Calculated properties

| Formula | Symmetry | System | Functional | Remark | Result |
|---|---|---|---|---|---|
| Sn2Bi2Te5 | P-3m1 | - | r2SCAN+rVV10 | - | shear modulus 22 GPa; Young's modulus 55 GPa |
| SnAl3Ca2 | R-3m | - | DFT-r2SCAN | - | bulk modulus 55 GPa |
| Hf2Y2O7 pyrochlore | - | - | DFT-HSE06 | - | computed least direct gap 4.80 eV |
| Lu3CO2 | C2/c | - | DFT-r2SCAN | - | resistivity at 300 K of a square wire 8 nm wide in r2SCAN 35.3 μΩ cm |
| IrMg3O6 | R-3 | - | DFT-r2SCAN | - | density 5.54 g/cm³; energy above competing phases 27 meV/atom; cohesive energy 5.00 eV/atom |
| Sn2IrCa | Cmcm | (010) slab | DFT-r2SCAN | - | work function 3.0 eV |
| NbCl4 | C2/m | (10-1) slab | r2SCAN+rVV10 | - | surface energy 0.1 J/m² |
| PaFe3O8 | Cmmm | - | HSE06, on the structure from r2SCAN+U | - | electronic permittivity 7.34 |
| Ti2Zr | P6/mmm | - | DFT-r2SCAN | - | volume 20 Å³ per atom |
| GaNiV2 | Immm | - | DFT-r2SCAN | - | bulk modulus 153 GPa |
| Ga2MgSc2 | P4/mbm | - | linear response in r2SCAN | - | electron-phonon coupling λ 0.41 |
| ZnMg2As2 | P3m1 | - | strained cells' levels (r2SCAN, without spin-orbit coupling) | - | electrons' deformation potential 2.2 eV |
| In4Te | I4/m | (100) surface | r2SCAN+rVV10 | perhaps lowered by a distortion | surface energy 0.4 J/m² |
| In2RhSi2 | C2/m | - | DFT-r2SCAN | - | magnetic moment 0.0 μB per atom |
| InLuO3 | Ibca | - | r2SCANh | without LO-TO splitting | highest zone-center phonon 623 cm⁻¹ |
| Sn3RhSr | I4mm | - | the Boltzmann equation for a metal (on r2SCAN's electron-phonon coupling, with PBEsol's spin-orbit correction) | - | mean free path of electrons at 300 K in r2SCAN, with any correction for spin-orbit coupling 9.0 nm; phonon-limited resistivity at 300 K in r2SCAN, with any correction for spin-orbit coupling 27.75 μΩ cm; resistivity at 300 K of a square wire 8 nm wide in r2SCAN, with any correction for spin-orbit coupling 37.5 μΩ cm; Drude lifetime of the electrons at 300 K in r2SCAN, with any correction for spin-orbit coupling 12.0 fs; ratio of the highest to the lowest resistivity by direction in r2SCAN, with any correction for spin-orbit coupling 1.52; phonon-limited resistivity at 300 K along the best direction in r2SCAN, with any correction for spin-orbit coupling 21.44 μΩ cm |
| Ga2TeSe2 | I41md | - | strained cells' levels (r2SCAN, without spin-orbit coupling) | - | holes' deformation potential 1.4 eV |
| ZnBa4O | Cmcm | - | DFT-r2SCAN | - | formation energy -1.0 eV per atom |
| Mg2HgZn2Se5 | Cmc21 | temperature: 600, bands: hse06, carriers: holes, doping: 19 | strained cells' levels (r2SCAN, without spin-orbit coupling) | - | holes' deformation potential 1.2 eV |
| Mg3WO6 | R-3 | - | DFT-HSE06 | with a line 89% as strong at 215 cm⁻¹ | frequency of the strongest infrared line in HSE06 614 cm⁻¹ |
| Mn2RbSe4 | P2/m | - | DFT-r2SCAN | the magnetic order is undecided | largest atomic moment 3.74 μB; magnetisation 0.42 T; size of the spin polarisation at Fermi level 100 %; lead of parallel spins over the best other order 0.0 meV per magnetic atom |
| Ga3FeMn2 | Cmce | - | DFT-r2SCAN | - | largest atomic moment 3.40 μB; magnetisation 0.00 T; size of the spin polarisation at Fermi level 0.00 %; lead of parallel spins over the best other order -79 meV per magnetic atom |
| 2H-CuYO2 | P63/mmc | - | DFT-r2SCAN | - | lattice thermal conductivity in its best direction at 300 K by the Boltzmann equation in r2SCAN 27.86 W/(m K); rise in the lattice thermal conductivity in r2SCAN at 300 K with one isotope of each element 1.67 % |
| Sc2SiTe | I41/amd | temperature: 300 | DFT-HSE06 | - | share of the heat-carrying phonons' scattering that is by four-phonon collisions at 300 K by the Boltzmann equation in HSE06 7.8 %; free path beyond which half of the heat is carried at 300 K by the Boltzmann equation in HSE06 40.6 nm |
| GaInCu2S4 | I-42m | - | r2SCANh | - | computed band gap 1.3 eV |
| PtNiDy2O6 | P21/c | temperature: 300 | r2SCAN+U | - | share of the heat-carrying phonons' scattering that is by four-phonon collisions at 300 K by the Boltzmann equation in r2SCAN+U 14.0 %; free path beyond which half of the heat is carried at 300 K by the Boltzmann equation in r2SCAN+U 40.6 nm |
| ordered Hf0.5Zr0.5O2 | P21/c | temperature: 300, mass of: Hf, mass: 91.2 | Boltzmann equation in r2SCAN, with Hf's mass set to 91.2 | - | share of the lattice thermal conductivity that is tunnelling between modes at 300 K by the Boltzmann equation in r2SCAN, with one element's mass changed 3.71 %; share of the heat-carrying phonons' scattering that is by four-phonon collisions at 300 K by the Boltzmann equation in r2SCAN, with one element's mass changed 5.7 %; free path beyond which half of the heat is carried at 300 K by the Boltzmann equation in r2SCAN, with one element's mass changed 29.6 nm; lattice thermal conductivity along a at 300 K by the Boltzmann equation in r2SCAN, with one element's mass changed 17.04 W/(m K); lattice thermal conductivity along b at 300 K by the Boltzmann equation in r2SCAN, with one element's mass changed 15.17 W/(m K); lattice thermal conductivity along c at 300 K by the Boltzmann equation in r2SCAN, with one element's mass changed 17.65 W/(m K) |
| Hf4NiP | P4/mcc | - | DFT-r2SCAN | - | density 12.50 g/cm³; energy above competing phases 64 meV/atom; cohesive energy 6.26 eV/atom; states at Fermi level 0.74 per eV per atom |
| FeKO2 | I-42d | (110) slab | DFT-r2SCAN | - | ionization energy 4.1 eV |
| Ga2BP3O12 | P63/m | - | r2SCANh | without LO-TO splitting | highest zone-center phonon 1430 cm⁻¹ |
| VCa2O4 | Fd-3m | - | DFT-HSE06 | - | computed band gap 2.5 eV |
| CaFe2O4-type Y2SrO4 | - | temperature: 300, mass of: Sr, mass: 22.0 | Boltzmann equation in r2SCAN, with Sr's mass set to 22 | - | mean lattice thermal conductivity at 300 K by the Boltzmann equation in r2SCAN, with one element's mass changed 5.02 W/(m K); lattice thermal conductivity in its best direction at 300 K by the Boltzmann equation in r2SCAN, with one element's mass changed 8.81 W/(m K); lattice thermal conductivity in its worst direction at 300 K by the Boltzmann equation in r2SCAN, with one element's mass changed 3.10 W/(m K); ratio of the best direction's lattice thermal conductivity to the worst's at 300 K by the Boltzmann equation in r2SCAN, with one element's mass changed 2.84; mean lattice thermal conductivity with one isotope of each element at 300 K by the Boltzmann equation in r2SCAN, with one element's mass changed 5.03 W/(m K); mean width of the phonons, as a share of their frequency, at 300 K by the Boltzmann equation in r2SCAN, with one element's mass changed 2.38 % |